Calculated properties

[r2SCAN+rVV10] MgCp2 adsorbed on amorphous SiO2 with 4.1 OH per nm², coverage 0.69 × 10¹⁴ cm⁻², molecular state (remark: partly dissociated, with a bond stretched by over 18%; one small patch, and a learned potential made the glass; the surface is metastable, as it has a lower form): nonlocal dispersion contribution to the adsorption energy = -0.54 eV